crystal & symmetry & theory & remark & mixing energy relative to CaSn$_{2}$Bi$_{2}$ and CaSn$_{2}$Sb$_{2}$ in the Cmcm structure [meV atom⁻¹] \\
\hline
CaSn2BiSb & P21/m & r2SCAN & doubtful: it includes the strain energy of another functional's geometry & -3.254 \\